Simulation summary

Formula  Space group  Method  Remark  Result
monoclinic HgIn₂Te₂Se₂  P2  hybrid DFT (HSE06)  -  highest zone-centre vibration of the computed cell 203.9 cm⁻¹; energy of mixing from HgIn2Se4 and HgIn2Te4 in the P-42m structure 6.275 meV/atom
orthorhombic MgY₂In  Immm  PET-OMat-S (machine-learned potential)  -  highest zone-centre vibration of the computed cell 217.5 cm⁻¹
cubic H₈PNF₂  F-43m  SevenNet-0+D3(BJ) (machine-learned potential)  -  highest zone-centre vibration of the computed cell 2966 cm⁻¹
MnFeInGa  Pmmm  HISS  doubtful  highest zone-centre vibration of the computed cell 231.7 cm⁻¹; energy of mixing from MnFeGa2 and MnFeIn2 in the P4/mmm structure 25.24 meV/atom
SiGe7  R3  Tersoff (force field)  -  highest zone-centre vibration of the computed cell 415.0 cm⁻¹; energy of mixing from Si and Ge in the Ia-3 structure 3.709 meV/atom
SnSi3CGe3  Pm  GFN1-xTB (tight binding)  -  highest zone-centre vibration of the computed cell 609.9 cm⁻¹
InGeBi  Cm  PET-MAD-S 1.6 (machine-learned potential)  doubtful: it relaxed to a cell whose proportions differ from the given one's by over 8%  highest zone-centre vibration of the computed cell 107.3 cm⁻¹
orthorhombic CsRbNa₄Cu₂S₄  Cmmm  PET-OMat-S (machine-learned potential)  -  highest zone-centre vibration of the computed cell 419.1 cm⁻¹
monoclinic NaLi₃Cu₄S₄  C2/m  hybrid DFT (HSE06)  -  highest zone-centre vibration of the computed cell 344.8 cm⁻¹; energy of mixing from NaCuS and LiCuS in the P63/mmc structure 5.659 meV/atom
orthorhombic Pb₂SnSe₃  Pmmn  DFT (PBEsol)  -  highest zone-centre vibration of the computed cell 154.4 cm⁻¹
orthorhombic cadmium orthosilicate  Pbam  SevenNet-0 (machine-learned potential)  -  highest zone-centre vibration of the computed cell 728.9 cm⁻¹
orthorhombic KCuCdS₂  Cmme  hybrid DFT (HSE06)  -  highest zone-centre vibration of the computed cell 397.8 cm⁻¹